Simulation summary

Compound, Space group, Case, Method, Atomic volume [Å³ per atom]
Cu2TlTe2, I4/mmm, -0.5% biaxial strain in the (001) plane, PET-MAD-S 1.6 (machine-learned potential), 24.7
MgSn3, P63/mmc, -, PBEsol, 25.3